DFT results

We ran r2SCAN meta-GGA on Ca3 Ga2 Ge4 O14 (P321) and found that its density is 4.59 g/cm³, its energy above competing phases is 62 meV/atom and its cohesive energy is 5.21 eV/atom.
We ran r2SCAN+rVV10 on Ni2 Sr1 (P-3m1) and found that its formation energy is 0.00 eV/atom.
We ran r2SCAN+rVV10 on Hg5 Se1 Te4 (R3m) and found that its density is 7.88 g/cm³, its energy above competing phases is 14 meV/atom, its cohesive energy is 1.81 eV/atom and its states at Fermi level is 0.01 per eV per atom.
When N7 Sb1 Si6 (P31c) is calculated with HSE06 hybrid DFT, the net magnetic moment is 0.00 μB/atom.
When Ga16 Hf6 Ni7 (Fm-3m) is calculated with r2SCAN meta-GGA, the density is 10.12 g/cm³, the energy above competing phases is 42 meV/atom, the cohesive energy is 4.49 eV/atom and the states at Fermi level is 0.30 per eV per atom.
We ran r2SCAN meta-GGA on a (001) slab of Ge1 Si1 Zr1 (Cmcm) and found that its work function is 4.25 eV.
We ran r2SCAN+D4 on As12 S8 Se1 (P-1) and found that its bulk modulus is 10 GPa.
We ran r2SCAN meta-GGA on Ag1 Nb3 (Pm-3n) (remark: the magnetic order is undecided) and found that its net magnetic moment is 0.18 μB/atom.